{"compound": "Mg3MoN4", "space_group": "Pmn21", "system": "neutral N vacancy, site 2a at 0 0.83 0.14, N-rich", "method": "r2SCAN", "formation energy [eV]": 3.70}